DFT results

## LaSr2NaTe4 (P2/m, monoclinic)
GGA-PBEsol results
remark: doubtful
mean electronic dielectric constant ε_∞: 6.988
directionally averaged long-wavelength refractive index: 2.643

## brownmillerite In2Sr2O5 (Ima2, orthorhombic), under uniaxial strain of +2% in the [001] direction
GGA-PBEsol results
remark: doubtful
mean electronic dielectric constant ε_∞: 4.335
directionally averaged long-wavelength refractive index: 2.082

## Al5C3N (P6_3mc, hexagonal), ε_biax = +3% in the (10-10) plane, all other strains zero
r2SCAN+D3(BJ)-ATM results
mean electronic dielectric constant ε_∞: 6.697
directionally averaged long-wavelength refractive index: 2.588

## AlGaInBP4 (I-4, tetragonal)
r2SCAN+D3(BJ) results
mean electronic dielectric constant ε_∞: 9.469
directionally averaged long-wavelength refractive index: 3.077

## Be2KCsBr6 (Cm, monoclinic), (100)-plane biaxial strain: +1.5%
GGA-PBEsol results
mean electronic dielectric constant ε_∞: 2.935
directionally averaged long-wavelength refractive index: 1.713

## BiMgS2Br (C2/m, monoclinic)
r²SCAN results
mean electronic dielectric constant ε_∞: 6.339
directionally averaged long-wavelength refractive index: 2.518

## AuCuRb2O4 (Amm2, orthorhombic)
GGA-PBEsol results
remark: doubtful
mean electronic dielectric constant ε_∞: 3.618
directionally averaged long-wavelength refractive index: 1.902

## TaSr3N3 (Cmcm, orthorhombic), lattice fixed to that of Ca3TaN3
SG4 results
remark: doubtful
mean electronic dielectric constant ε_∞: 7.922
directionally averaged long-wavelength refractive index: 2.815

## chalcopyrite ZnSiAs2, pressure: 1 GPa
GGA-PBEsol results
remark: doubtful
mean electronic dielectric constant ε_∞: 12.85
directionally averaged long-wavelength refractive index: 3.584
experiment: ZnSiAs2 (I-42d) at ambient pressure: electronic permittivity = 10.475 (along c); ZnSiAs2 (chalcopyrite, I-42d) at ambient pressure: refractive index = 3.19 (at 10600 nm)

## SnPb2MgS4 (C2/m, monoclinic)
GGA-PBEsol results
remark: doubtful
mean electronic dielectric constant ε_∞: 14.74
average lattice thermal conductivity at 300 K: 1.477 W/m·K
orientation-averaged phonon thermal conductivity at 300 K for isotopically pure material: 1.480 W/m·K
directionally averaged long-wavelength refractive index: 3.840

## Al5P2Sb2As (P1, triclinic)
r²SCAN results
mean electronic dielectric constant ε_∞: 8.917
directionally averaged long-wavelength refractive index: 2.986

## Na8Se3S (Pm-3m)
GGA-PBEsol results
mean electronic dielectric constant ε_∞: 3.868
average lattice thermal conductivity at 300 K: 3.269 W/m·K
orientation-averaged phonon thermal conductivity at 300 K for isotopically pure material: 3.294 W/m·K
directionally averaged long-wavelength refractive index: 1.967
n_e − n_o: 0.000

## BiAuKRb (Ama2, orthorhombic)
GGA-PBEsol results
remark: doubtful
mean electronic dielectric constant ε_∞: 8.939
directionally averaged long-wavelength refractive index: 2.990

## BaB2GeO6 (R-3)
HLE16 results
mean electronic dielectric constant ε_∞: 2.829
directionally averaged long-wavelength refractive index: 1.682
n_e − n_o: -0.118

## ZrHf2S6 (Cm, monoclinic)
r²SCAN results
mean electronic dielectric constant ε_∞: 8.662
directionally averaged long-wavelength refractive index: 2.943

## Zn3MgCd2Se6 (P1, triclinic), lattice fixed to that of Cd2MgZn3S6
GGA-PBEsol results
mean electronic dielectric constant ε_∞: 6.869
directionally averaged long-wavelength refractive index: 2.621

## Al2SeS (P2/m, monoclinic)
BLYP+D3(BJ) results
mean electronic dielectric constant ε_∞: 6.070
directionally averaged long-wavelength refractive index: 2.464

## CaRbAt3 (P6_3/mmc, hexagonal), lattice fixed to that of CsCaAt3
r2SCAN+D3(BJ)-ATM results
mean electronic dielectric constant ε_∞: 3.555
directionally averaged long-wavelength refractive index: 1.885
n_e − n_o: -0.004

## AuMgCsSe2 (Cmme, orthorhombic), lattice fixed to that of CsMgAuTe2
GGA-PBEsol results
mean electronic dielectric constant ε_∞: 4.661
directionally averaged long-wavelength refractive index: 2.159

## RbAuS (Cmcm)
GGA-PBEsol results
mean electronic dielectric constant ε_∞: 4.614
directionally averaged long-wavelength refractive index: 2.148

## CdCsCl2Br (P4/mmm, tetragonal)
GAM results
mean electronic dielectric constant ε_∞: 3.372
directionally averaged long-wavelength refractive index: 1.836
n_e − n_o: 0.067

## KSe (P6_3/mmc, hexagonal)
r2SCAN+D3(BJ) results
remark: doubtful
mean electronic dielectric constant ε_∞: 3.791
directionally averaged long-wavelength refractive index: 1.947

## Ba2La4S7O (R3m)
r2SCAN+D4 results
mean electronic dielectric constant ε_∞: 4.549
directionally averaged long-wavelength refractive index: 2.133
n_e − n_o: 0.023

## Nb2LiNaO6 (R3, rhombohedral)
r²SCAN results
mean electronic dielectric constant ε_∞: 3.938
directionally averaged long-wavelength refractive index: 1.984
n_e − n_o: -0.388

## PbSiO3 (Pm-3m, cubic), (001)-plane biaxial strain: -1.5%
r²SCAN results
mean electronic dielectric constant ε_∞: 5.442
directionally averaged long-wavelength refractive index: 2.333
n_e − n_o: -0.012
experiment: unstrained PbSiO3 (alamosite, P2/c): size of the birefringence = 0.021 (single crystal, at 589 nm); unstrained PbSiO3 (amorphous): refractive index = 1.915 (at 589 nm)

## ZnAl2TiO6 (R3)
r2SCAN+D3(BJ) results
mean electronic dielectric constant ε_∞: 4.249
directionally averaged long-wavelength refractive index: 2.061
n_e − n_o: -0.088

## rutile TiO2 (P42/mnm), +1.8% shear strain between [110] and [001]
GGA-PBEsol results
mean electronic dielectric constant ε_∞: 7.886
directionally averaged long-wavelength refractive index: 2.808
experiment: unstrained TiO2 (rutile, P42/mnm): electronic permittivity = 7.37 (weighted mean over directions), refractive index = 2.71 (at 500 nm)

## GaAl3B2P6 (P3m1)
GGA-PBEsol results
remark: doubtful
mean electronic dielectric constant ε_∞: 9.659
average lattice thermal conductivity at 300 K: 21.18 W/m·K
lattice thermal conductivity κ_⊥ (normal to c) at 300 K: 24.94 W/m·K
κ_ph ∥ c at 300 K: 13.67 W/m·K
orientation-averaged phonon thermal conductivity at 300 K for isotopically pure material: 21.46 W/m·K
directionally averaged long-wavelength refractive index: 3.108

## Bi2CaSrF10 (C2, monoclinic)
r²SCAN results
mean electronic dielectric constant ε_∞: 2.852
directionally averaged long-wavelength refractive index: 1.689

## Ru3As7P5 (P1, triclinic)
r²SCAN results
remark: doubtful
mean electronic dielectric constant ε_∞: 17.55
directionally averaged long-wavelength refractive index: 4.189

## ZnH4O2BrCl (Cm)
GGA-PBEsol results
mean electronic dielectric constant ε_∞: 3.155
directionally averaged long-wavelength refractive index: 1.776

## Al2SSe2 (Cc, monoclinic)
r2SCAN+D3(BJ) results
mean electronic dielectric constant ε_∞: 5.088
directionally averaged long-wavelength refractive index: 2.256